Calculated properties

AlPtSc (P-62m, no. 189) was studied in r²SCAN, where its ρ_calc equals 8.44 g/cm^3, its formation energy ΔEcp relative to the most competing phases equals 34 meV per atom, its cohesive energy of the solid equals 5.63 eV/atom and its density of states at the Fermi level equals 0.75 per eV per atom.

NaCuSnSe2 (P4/nmm) was studied in HSE06, where its calculated VBM–CBM gap equals 0.68 eV.

Within rev-vdW-DF2, orthorhombic copper metagermanate is found to have a maximum local moment m_max of 0.55 μ_B, a magnetization of 0.00 T and an energetic preference for ferromagnetism over the lowest-lying alternative ordering of -65 meV per magnetic atom.

Within HSE06, SrV2O6 (strontium metavanadate) (C2/m, no. 12) is found to have a calculated minimum direct energy gap of 4.39 eV.

Within r²SCAN, MnZn2PCl3 (Pmm2, no. 25) is found to have an atomic volume of 22.8 A^3/atom.

Within r²SCAN, Th2SbN2 (I4/mmm, no. 139) is found to have a magnetization M of 0.00 μB/atom.

Eu4As2O (I4/mmm, no. 139) was studied in r²SCAN, where its maximum local moment m_max equals 6.82 μ_B, its magnetization equals 1.82 T, its Fermi-level spin polarization magnitude equals 99 % and its energetic preference for ferromagnetism over the lowest-lying alternative ordering equals 10 meV per magnetic atom.

Within r²SCAN, B36O5 (Cm) is found to have a ΔEf of -0.62 eV/atom.

Be4Ca2Ge3B6 (P4/mmm, no. 123) was studied in PBE, where its ΔEf equals -0.19 eV/atom.

Within r²SCAN, IrOs3Hf9Si (P6_3/mmc, no. 194) is found to have an atomic volume of 19.0 A^3/atom.

Within r2SCAN+U, CsMnF4 (P4/n) is found to have a ρ_calc of 4.35 g/cm^3 and a formation energy ΔEcp relative to the most competing phases of -18 meV per atom.

NaLaC2O6 (Pmc2_1, no. 26) was studied in PBE, where its ρ_calc equals 3.78 g/cm^3 and its cohesive energy of the solid equals 6.13 eV/atom.